Computed values

Q: What does DFT-r2SCAN give for Ga2F3 (space group C2/m)?
A: The mass density is 4.585 g/cm³, the avg. NN distance r$_{NN}$ is 2.035 angstrom, the lattice parameter along the a axis is 14.26 angstrom and the cell length b is 3.972 angstrom.

Q: What does rev-vdW-DF2 give for ordered Sc$_{2}$S$_{1.5}$Te$_{1.5}$ (space group Cm, monoclinic)?
A: The mass density is 4.352 g/cm³, the avg. NN distance r$_{NN}$ is 2.686 angstrom, the lattice parameter along the a axis is 19.18 angstrom, the cell length b is 3.891 angstrom, the unit cell dimension c is 6.786 angstrom and the angle between the a and c axes of the conventional cell is 96.82 deg.

Task: estimate the DFT-HSE06 result for Sr$_{2}$NCl (space group Fd$\bar{3}$m, cubic).
Answer: mass density 4.075 g/cm³, avg. NN distance r$_{NN}$ 2.753 angstrom, lattice parameter along the a axis 11.36 angstrom and average distance from the Cl site to its 6 nearest neighbors 3.056 angstrom

Q: What does r2SCAN+D3(BJ) give for C$_{14}$H$_{12}$N$_{2}$S$_{4}$ (space group P$\bar{1}$, triclinic)?
A: The mass density is 1.601 g/cm³, the avg. NN distance r$_{NN}$ is 1.199 angstrom, the lattice parameter along the a axis is 4.388 angstrom, the cell length b is 8.928 angstrom, the unit cell dimension c is 9.302 angstrom and the mean distance between the S site and its first-shell neighbors is 1.695 angstrom.

Task: estimate the r2SCAN+rVV10 result for PtSe$_{2}$ (space group P2$_{1}$/c, monoclinic).
Answer: mass density 8.690 g/cm³, avg. NN distance r$_{NN}$ 2.427 angstrom, lattice parameter along the a axis 4.199 angstrom, cell length b 5.678 angstrom, unit cell dimension c 5.861 angstrom and angle between the a and c axes of the conventional cell 105.1 deg
Measurements on PtSe2 (P-3m1) find a density of 9.53 g/cm³.

Q: What does DFT-PBEsol give for ordered Mg$_{0.5}$Zn$_{0.5}$Se$_{0.75}$Te$_{0.25}$ (space group P3m1, trigonal)?
A: The mass density is 4.396 g/cm³, the avg. NN distance r$_{NN}$ is 2.524 angstrom, the lattice parameter along the a axis is 4.148 angstrom, the unit cell dimension c is 13.79 angstrom and the average distance from the Mg site to its 4 nearest neighbors is 2.609 angstrom.

Q: What does DFT-r2SCAN give for Hf$_{2}$AuNiCu$_{2}$In$_{2}$ (space group P$\bar{4}$m2, tetragonal)?
A: The mass density is 12.13 g/cm³, the avg. NN distance r$_{NN}$ is 2.757 angstrom, the lattice parameter along the a axis is 4.496 angstrom, the unit cell dimension c is 6.565 angstrom and the average distance from the Hf site to its 14 nearest neighbors is 2.968 angstrom.

Q: What does DFT-PBEsol give for LaCa$_{6}$ (space group R$\bar{3}$, rhombohedral)?
A: The mass density is 2.295 g/cm³, the avg. NN distance r$_{NN}$ is 3.672 angstrom, the lattice parameter along the a axis is 16.09 angstrom, the unit cell dimension c is 3.672 angstrom and the average distance from the La site to its 8 nearest neighbors is 3.693 angstrom.

Task: estimate the DFT-PBEsol result for Pt$_{2}$NiCu$_{5}$ (space group C2/m, monoclinic).
Answer: mass density 12.76 g/cm³, avg. NN distance r$_{NN}$ 2.524 angstrom, lattice parameter along the a axis 5.295 angstrom, cell length b 8.598 angstrom, unit cell dimension c 5.048 angstrom and angle between the a and c axes of the conventional cell 119.8 deg

Task: estimate the DFT-PBEsol result for USbTe (space group P4/nmm, tetragonal).
Answer: mass density 10.16 g/cm³, avg. NN distance r$_{NN}$ 3.073 angstrom, lattice parameter along the a axis 4.247 angstrom, unit cell dimension c 8.834 angstrom and average distance from the U site to its 9 nearest neighbors 3.167 angstrom
Experiment gives it a = 4.321, c = 9.063 Å (ZrSiS type).

Q: What does DFT-PBEsol give for CdMnSSe (space group Pmm2, orthorhombic) (spins alternating (010) planes)?
A: The mass density is 4.839 g/cm³ and the avg. NN distance r$_{NN}$ is 2.465 angstrom.

Q: What does DFT-r2SCAN give for SnPb$_{4}$S$_{2}$Te$_{3}$ (space group I4mm, tetragonal)?
A: The mass density is 7.325 g/cm³, the avg. NN distance r$_{NN}$ is 2.966 angstrom, the lattice parameter along the a axis is 4.470 angstrom, the unit cell dimension c is 31.65 angstrom and the mean distance between the Pb site and its first-shell neighbors is 3.158 angstrom.

Task: estimate the DFT-PBEsol result for Ru$_{6}$CoNi$_{3}$ (space group P4mm, tetragonal).
Answer: mass density 11.44 g/cm³, avg. NN distance r$_{NN}$ 2.562 angstrom, lattice parameter along the a axis 2.596 angstrom, unit cell dimension c 18.12 angstrom and average distance from the Ru site to its 12 nearest neighbors 2.593 angstrom

Task: estimate the DFT-r2SCAN result for InCu2Sn4 (space group R-3m).
Answer: mass density 7.397 g/cm³, avg. NN distance r$_{NN}$ 2.754 angstrom, lattice parameter along the a axis 4.470 angstrom, unit cell dimension c 27.90 angstrom and average distance from the In site to its 8 nearest neighbors 3.032 angstrom

Q: What does DFT-PBEsol give for Zn2HgSe2Te (space group Cm)?
A: The mass density is 6.537 g/cm³, the avg. NN distance r$_{NN}$ is 2.504 angstrom, the lattice parameter along the a axis is 13.85 angstrom, the cell length b is 4.194 angstrom, the unit cell dimension c is 5.959 angstrom and the angle between the a and c axes of the conventional cell is 115.1 deg.

Q: What does DFT-PBEsol give for EuSi$_{2}$ (space group I4$_{1}$/amd, tetragonal)?
A: The mass density is 5.885 g/cm³, the avg. NN distance r$_{NN}$ is 2.559 angstrom, the lattice parameter along the a axis is 4.140 angstrom, the unit cell dimension c is 13.71 angstrom and the average distance from the Eu site to its 12 nearest neighbors is 3.123 angstrom.
In experiments on it, the density is 5.46 g/cm³ (tetragonal) and a = 4.29, c = 13.66 Å (α-ThSi2 type).

Q: What does DFT-r2SCAN give for Ti4PbC3 (space group P63/mmc)?
A: The mass density is 7.043 g/cm³, the avg. NN distance r$_{NN}$ is 2.233 angstrom, the lattice parameter along the a axis is 3.150 angstrom, the unit cell dimension c is 23.85 angstrom and the average distance from the Pb site to its 12 nearest neighbors is 3.089 angstrom.

Task: estimate the DFT-r2SCAN result for Ta4V2Ge5 (space group Ibam).
Answer: mass density 11.65 g/cm³, avg. NN distance r$_{NN}$ 2.576 angstrom, lattice parameter along the a axis 7.923 angstrom, cell length b 16.85 angstrom, unit cell dimension c 5.077 angstrom and mean distance between the Ta site and its first-shell neighbors 2.868 angstrom

Task: estimate the DFT-r2SCAN result for Ag$_{2}$PtI$_{3}$Br (space group Amm2, orthorhombic).
Answer: mass density 6.636 g/cm³, avg. NN distance r$_{NN}$ 2.687 angstrom, lattice parameter along the a axis 4.085 angstrom, cell length b 12.36 angstrom, unit cell dimension c 8.641 angstrom and average distance from the Ag site to its 8 nearest neighbors 3.335 angstrom

Q: What does DFT-r2SCAN give for Al$_{3}$Mo$_{13}$ (space group Amm2, orthorhombic)?
A: The mass density is 8.910 g/cm³, the avg. NN distance r$_{NN}$ is 2.688 angstrom, the lattice parameter along the a axis is 6.320 angstrom, the cell length b is 8.861 angstrom, the unit cell dimension c is 8.840 angstrom and the average distance from the Al site to its 14 nearest neighbors is 2.912 angstrom.

Q: What does DFT-r2SCAN give for In$_{5}$N$_{2}$P$_{3}$ (space group Imm2, orthorhombic)?
A: The mass density is 5.466 g/cm³, the avg. NN distance r$_{NN}$ is 2.317 angstrom, the lattice parameter along the a axis is 3.904 angstrom, the cell length b is 19.87 angstrom, the unit cell dimension c is 5.443 angstrom and the average distance from the P site to its 4 nearest neighbors is 2.522 angstrom.

Q: What does DFT-r2SCAN give for Co$_{7}$Ag (space group P$\bar{6}$m2, hexagonal)?
A: The mass density is 9.389 g/cm³, the avg. NN distance r$_{NN}$ is 2.472 angstrom, the lattice parameter along the a axis is 5.099 angstrom, the unit cell dimension c is 4.088 angstrom and the average distance from the Ag site to its 12 nearest neighbors is 2.558 angstrom.

Task: estimate the DFT-r2SCAN result for Ba$_{4}$AsTe$_{3}$ (space group Pm$\bar{3}$m, cubic).
Answer: mass density 4.912 g/cm³, avg. NN distance r$_{NN}$ 3.491 angstrom, lattice parameter along the a axis 6.983 angstrom and average distance from the Te site to its 6 nearest neighbors 3.491 angstrom

Task: estimate the DFT-r2SCAN result for Pd$_{4}$AgAu$_{2}$ (space group C2/m, monoclinic).
Answer: mass density 13.75 g/cm³, avg. NN distance r$_{NN}$ 2.802 angstrom, lattice parameter along the a axis 4.896 angstrom, cell length b 19.89 angstrom, unit cell dimension c 4.893 angstrom and angle between the a and c axes of the conventional cell 109.9 deg

Task: estimate the DFT-r2SCAN result for NbO$_{2}$ (space group C2/m, monoclinic).
Answer: mass density 5.108 g/cm³, avg. NN distance r$_{NN}$ 1.928 angstrom, lattice parameter along the a axis 13.19 angstrom, cell length b 3.869 angstrom, unit cell dimension c 6.840 angstrom and angle between the a and c axes of the conventional cell 111.5 deg
When NbO2 (I41/a) is measured, the density is 5.9 g/cm³ (X-ray).

Task: estimate the DFT-r2SCAN result for Lu3In5 (space group Cmmm).
Answer: mass density 9.411 g/cm³, avg. NN distance r$_{NN}$ 3.158 angstrom, lattice parameter along the a axis 9.051 angstrom, cell length b 9.224 angstrom, unit cell dimension c 4.645 angstrom and average distance from the Lu site to its 12 nearest neighbors 3.257 angstrom

Q: What does DFT-r2SCAN give for Zr$_{7}$Rh$_{6}$ (space group R$\bar{3}$m, rhombohedral)?
A: The mass density is 8.892 g/cm³, the avg. NN distance r$_{NN}$ is 2.734 angstrom, the lattice parameter along the a axis is 5.489 angstrom, the unit cell dimension c is 26.97 angstrom and the mean distance between the Zr site and its first-shell neighbors is 3.072 angstrom.

Q: What does DFT-r2SCAN give for In4P2NSb (space group Pmm2)?
A: The mass density is 5.529 g/cm³, the avg. NN distance r$_{NN}$ is 2.407 angstrom, the lattice parameter along the a axis is 4.110 angstrom, the cell length b is 8.376 angstrom, the unit cell dimension c is 5.731 angstrom and the average distance from the N site to its 4 nearest neighbors is 2.256 angstrom.

Q: What does DFT-PBEsol give for IrCo$_{2}$ (space group Fd$\bar{3}$m, cubic)?
A: The mass density is 14.60 g/cm³, the avg. NN distance r$_{NN}$ is 2.452 angstrom, the lattice parameter along the a axis is 6.558 angstrom and the average distance from the Ir site to its 16 nearest neighbors is 2.749 angstrom.

Q: What does DFT-PBEsol give for CrV$_{2}$NbN$_{4}$ (space group C2/m, monoclinic)?
A: The mass density is 6.979 g/cm³, the avg. NN distance r$_{NN}$ is 2.018 angstrom, the lattice parameter along the a axis is 9.896 angstrom, the cell length b is 2.950 angstrom, the unit cell dimension c is 5.002 angstrom and the angle between the a and c axes of the conventional cell is 99.29 deg.

Task: estimate the DFT-r2SCAN result for PbGe$_{3}$Te$_{4}$ (space group Pm$\bar{3}$m, cubic).
Answer: mass density 6.701 g/cm³, avg. NN distance r$_{NN}$ 3.071 angstrom, lattice parameter along the a axis 6.143 angstrom and average distance from the Ge site to its 6 nearest neighbors 3.071 angstrom

Task: estimate the DFT-r2SCAN result for Pd$_{2}$Ge (space group P6$_{3}$/mmc, hexagonal).
Answer: mass density 10.56 g/cm³, avg. NN distance r$_{NN}$ 2.590 angstrom, lattice parameter along the a axis 4.283 angstrom and average distance from the Ge site to its 11 nearest neighbors 2.741 angstrom
Measurements on Pd2Ge (Fe2P type, P-62m) find a density of 10.69 g/cm³ (X-ray density).